{"compound": "ordered Sn0.5Si0.5O2", "space_group": "No. 65", "system": "biaxially strained by +1.5% in the (001) plane", "method": "TPSS", "calculated smallest direct gap [eV]": 1.740}